optB88-vdW gives Ti₃Mo₂Co (101) (space group P4/mmm, #123) (11.6 Å film) a work function of 3.33 eV.
HSE gives ScTaCo₂Bi₂ (100) (space group Pmn2₁, #31) (8.6 Å film) a computed band gap of 0.65 eV.